Q: What does HSE06 give for MnNa2O6Te (space group R3) (spins alternating (0001) planes)?
A: The net magnetic moment μ is 0.0 μB/atom.

Q: What does LDA give for Ag3Pd2Sn (space group C2) (at 10 GPa)?
A: The mean density of states in a window of roughly ±0.2 eV centred on E_F is 0.336 states/eV per atom.

Task: estimate the r2SCAN+D3(BJ) result for Ca2Al2S2Se3 (space group P-3m1).
Answer: ρ 3.277 g/cm^3, average nearest-neighbor distance ⟨d_NN⟩ 2.445 Å, lattice parameter a 3.957 Å, unit cell dimension c 16.26 Å and average distance from the Ca site to its 6 nearest neighbors 2.825 Å

Q: What does HSE06 give for MgPb2Se5Sn2 (space group R3m)?
A: The computed E_g (direct) is 0.422 eV.

Task: estimate the MS0 result for GaMn2Zn5 (space group Pbam).
Answer: net magnetic moment μ 0.8 μB/atom

Q: What does PBEsol give for NiPdHg2 (space group P4/mmm) (remark: doubtful)?
A: The average v_F is 4.632 10⁵ m/s.

Q: What does r2SCAN give for BaZnGa2In (space group I-4m2)?
A: The cell volume per atom is 24 Å3/atom.

Task: estimate the LDA result for CrMo2NPt (space group P4/mmm).
Answer: computed energy gap 0.0 eV

Task: estimate the vdW-DF-cx result for Ag7Cu (space group C2/m) (remark: doubtful: it includes the strain energy of another functional's geometry).
Answer: E_f 0.0 eV atom⁻¹

Q: What does MACE-MPA-0 (machine-learned potential) give for Ti2Co4AlIr (space group P4/mmm) (remark: without LO-TO splitting)?
A: The ω_max(Γ) is 395 cm-1.

Q: What does r2SCAN give for SbNiO3 (space group Pnma) (remark: not the ground state; doubtful: the cells may be in different spin or electronic states, so their differences needn't come from the stated change)?
A: The ρ is 6.906 g/cm^3, the average nearest-neighbor distance ⟨d_NN⟩ is 2.022 Å, the lattice parameter a is 5.570 Å, the unit-cell parameter b is 7.578 Å, the unit cell dimension c is 5.206 Å and the average distance from the Sb site to its 8 nearest neighbors is 2.378 Å.

Task: estimate the DD-r2SCANH result for BiO4V (space group Cmcm).
Answer: optical absorption threshold at 10 per micron 4.247 eV, spectral reflectance at 589 nm 13.73 %, n(589 nm) 2.178, optical constant k at λ = 589 nm 0.000, n(193 nm) 2.638 and optical constant k at λ = 193 nm 1.191
Measurements on BiO4V (phase not stated) find a refractive index of 2.45 (single crystal, at 670 nm, mean refractive index).